DFT results

HfO2 in the tetragonal P42/nmc phase with 6.25% yttrium and 6.25% vanadium substitution on the cation sublattice, stress-free, one quasi-random Hf28Y2V2O64 cell / HSE06 (remark: not checked against measurements; the tetragonal cell is distorted, and is tetragonal only on average) / computed bandgap energy (counting any defect levels) 4.08 eV
tetragonal (P42/nmc) ZrO2 with Ga on 9.38% of the cation sites and V on 9.38% of the cation sites, stress-free, one quasi-random Zr26Ga3V3O64 cell / HSE06 on r2SCAN+rVV10 geometries (remark: not checked against measurements; the tetragonal cell is distorted, and is tetragonal only on average) / computed bandgap energy (counting any defect levels) 3.78 eV
AbbA BaaB-stacked GaSe-type In2SSe bilayer, upper layer Se-In-In-S and lower layer S-In-In-Se from the bottom, sites lettered from the bottom, anions in capitals / LDA (remark: not checked against measurements) / computed bandgap energy 1.19 eV
SnSSe (S/Sn/Se, bottom to top) atop monolayer SnS2, AbC AcB stacking, sites lettered from the bottom, anions in capitals, strained to a common lattice / HSE06 on r2SCAN+rVV10 geometries (remark: not checked against measurements) / computed bandgap energy 1.57 eV
antipolar orthorhombic (Pbca) Hf0.25Zr0.75O2 doped with 3.12 cat.% Ti, stress-free, one quasi-random Zr24Hf7TiO64 cell / HSE06 on r2SCAN+rVV10 geometries (remark: not checked against measurements) / computed bandgap energy (counting any defect levels) 4.75 eV
polar orthorhombic (Pca21) HfO2 with Sc on 12.5% of the cation sites and compensating vacancies on 3.12% of the O sites, (111) film at 0% biaxial strain, one quasi-random Hf28Sc4O62 cell, uniform polarization reversal with the polar and spacer layers swapping roles / HSE06 on r2SCAN+rVV10 geometries (remark: the band's highest image may be no saddle) / computed bandgap energy (at the transition state) 5.44 eV
Zn+Hf co-substituted Al0.75Sc0.25N in the zinc blende structure (cation site fractions: Zn 8.33%, Hf 8.33%), stress-free, one quasi-random Al28Sc12Hf4Zn4N48 cell / HSE06 on r2SCAN+rVV10 geometries (remark: this method missed its lab check) / computed bandgap energy (counting any defect levels) 3.04 eV
layered hexagonal AlN co-doped with 4.17 cat% Li and 4.17 cat% Ta, held flat, stress-free, one quasi-random Al44Li2Ta2N48 cell / HSE06 on r2SCAN+rVV10 geometries (remark: this method missed its lab check) / computed bandgap energy (counting any defect levels) 3.02 eV
polar orthorhombic Pca21 phase of ZrO2 codoped with nitrogen on 3.12% and chlorine on 3.12% of the anion sites, stress-free, Zr32O60N2Cl2 cell, uniform polarization reversal with oxygen crossing the cation planes, through Pbcm / HSE06 on r2SCAN+rVV10 geometries / computed bandgap energy (at the transition state) 4.93 eV
Zn-Ti co-doped wurtzite AlN with 8.33% Zn and 8.33% Ti on the cation sites, (0001) film at +3% biaxial strain, one quasi-random Al40Zn4Ti4N48 cell, uniform polarization reversal through the layered hexagonal structure / HSE06 on r2SCAN+rVV10 geometries / computed bandgap energy (at the transition state) 2.39 eV
t-phase Hf0.5Zr0.5O2 (P42/nmc) with 3.12% Sr (cation-site basis) and 1.56% compensating O vacancies (O-site basis), clamped to the polar phase's (111) plane at 0% biaxial strain, in its own lowest orientation, one quasi-random Zr16Hf15SrO63 cell / r2SCAN+rVV10 (remark: not checked against measurements) / computed bandgap energy (counting any defect levels) 4.56 eV
strontium-doped HfO2 in the polar Pca2_1 phase, Sr on 6.25% of cation sites with compensating V_O on 3.12% of O sites, clamped to the polar phase's (001) plane at 0% biaxial strain, in its own lowest orientation, one quasi-random Hf30Sr2O62 cell / HSE06 on r2SCAN+rVV10 geometries (remark: not checked against measurements) / computed bandgap energy (counting any defect levels) 5.19 eV